DFT results

According to r2SCAN, a two-dimensional (2D) nanosheet of GaAlSeS (remark: doubtful: the cell and its end members may not have kept one structure) has a mixing energy relative to isostructural Al2SeS and Ga2SeS sheets of -29.47 meV/atom.
At the PBE level, a two-dimensional (2D) nanosheet of Ga2Al4Se3S3 (remark: doubtful: the cell and its end members may not have kept one structure) shows a mixing energy relative to isostructural Al2SeS and Ga2SeS sheets of -12.73 meV/atom.